Computed values

crystal; system; method; remark; σm at 100 eV [Å²]; σm at 300 eV [Å²]; σm at 1000 eV [Å²]; σm at 3000 eV [Å²]
neutral Mo atom interacting with a neutral Sb atom in vacuum; lowest electronic state obtained, classical binary collision, repulsive part of the potential only, energy in the centre-of-mass frame; scalar-relativistic MP2; "not checked against measurements; less sure, as one determinant describes the pair poorly"; 5.43; 3.41; 1.89; 1.03
neutral He atom interacting with a neutral Lu atom in vacuum; lowest electronic state obtained, classical binary collision, repulsive part of the potential only, energy in the centre-of-mass frame; scalar-relativistic MP2; "not checked against measurements; less sure, as one determinant describes the pair poorly"; 1.70; 0.875; 0.377; 0.153